First-principles data

the gas-phase dissociative ionization e⁻ + ZrCl3(NEtMe) → ZrCl3⁺ + NEtMe + 2 e⁻ was studied in ωB97M-V//ωB97X-D3(BJ) (remark: not checked against measurements), where its reaction threshold energy from thermochemistry at 0 K equals 11.72 eV.
gaseous Co(iPr-amd)2 (iPr-amd: N,N'-diisopropylacetamidinate) was studied in PBE0-D3(BJ), where its shortest Co-N distance from centre to ligand equals 2.011 angstrom, its longest Co-N bond length from the central atom to a ligand equals 2.016 angstrom, its intrinsic atomic orbital charge of the central Co atom equals 1.19 e and its Bader partial charge on the central cobalt atom equals 1.22 e.
Within PBEsol on r2SCAN geometries, an extra Ru atom in amorphous Ru37Ta37N26 (relaxed from the largest voids, mean over sites) (remark: not checked against measurements; a learned potential made the glass) is found to have a formation energy with μ_Ru = E(bulk Ru) of 1.01 eV.
The band of the O-H stretch of hydrogen-bonded OH bonded to two Al (the 2nd highest in wavenumber of 3 such; one mode per cell) at the reacting site after the step O-H* + SiMe3Cl → O-SiMe3* + HCl on hydroxylated α-Al2O3(0001), with 15.3 bridging OH per nm² (1.4 nm² cell) was studied in rev-vdW-DF2 (remark: not checked against measurements; the product may have lower forms), where its IR intensity per cell from the dynamic dipole normal to the surface equals 0.2 km/mol.
Within HISS, an extra F atom at the dangling bond of a C atom bound to three Si atoms in the vicinity of the Al2O3/4H-SiC(0001) interface (1.1 Å from the Al2O3/4H-SiC(000-1) C-face interface (interface 2), on the 4H-SiC side) (remark: one site in one model; shallow levels aren't counted; a lower structure may be missing; the passivant also bonds to other atoms) is found to have a stable net charge throughout the forbidden gap of the 4H polytype of SiC of 0.00 e.
gaseous W(CO)3(PH3) (name: tricarbonyl(phosphine)tungsten) was studied in ωB97M-V//ωB97X-D3(BJ), where its E(cation, optimized) − E(cation, neutral geometry) equals -0.29 eV and its change in anion energy upon geometry optimization from the neutral structure equals -0.09 eV.
Within r2SCAN, In_{Ga} in InGaZnO4 (P2/m) (Ga/Zn row ordering, q = 0) (remark: such values missed their lab check, which had only other elements) is found to have an initial-state In 3d core-level binding energy shift relative to the pristine crystal for an atom 0.0 Å from the defect center of 0.11 eV, an initial-state Ga 2p core-level binding energy shift relative to the pristine crystal for an atom 3.1 Å from the defect center of -0.03 eV, a Zn 2p core-electron binding energy shift ΔCEBE referenced to defect-free bulk (initial-state model, mean of 2 atoms at a distance of 3.2 Å from the defect centre) of 0.00 eV, a Ga 2p core-electron binding energy shift ΔCEBE referenced to defect-free bulk (initial-state model, mean of 2 atoms at a distance of 3.4 Å from the defect centre) of -0.05 eV, a Zn 2p core-electron binding energy shift ΔCEBE referenced to defect-free bulk (initial-state model, mean of 4 atoms at a distance of 3.4 Å from the defect centre) of -0.02 eV and an initial-state In 3d core-level binding energy shift relative to the pristine crystal for an atom 3.7 Å from the defect center of 0.00 eV.
A C atom (bonded to H and 2 C, and to Ru of the surface; one of 6 alike) of intact adsorbed benzene on Ru(0001) with one hcp-bound O atom per four top-layer Ru atoms (2×2 periodicity) (adsorption density 0.99 nm⁻²) was studied in RPBE ΔSCF on r2SCAN+rVV10 geometries (remark: its lab check passed, but had no case like this), where its C 1s core-level binding energy (CLBE, Fermi-level reference, aligned to one measured peak) equals 284.16 eV.